Within hybrid DFT (HSE06), the (100) surface of SrCaMgAsSb (Cmc21) (6.7 Å film) is found to have an E$_{vac}$ − E$_{CBM}$ of 3.22 eV.

Within DFT (r2SCAN), the monoclinic Ge$_{5}$S$_{2}$SeTe$_{2}$ (010) surface (Cm, no. 8) (4.0-Å-thick slab) is found to have an E$_{vac}$ − E$_{CBM}$ of 4.13 eV.

Within LDA+U, the tetragonal ZrTiO$_{4}$ (100) surface (P-42$_{1}$m, no. 113) (9.4-Å-thick slab) is found to have an E$_{vac}$ − E$_{CBM}$ of 4.60 eV.

Within r2SCAN+SOC, the tetragonal In$_{2}$GaPSb$_{2}$ (100) surface (I-4m2, no. 119) (8.7-Å-thick slab) is found to have an E$_{vac}$ − E$_{CBM}$ of 3.94 eV.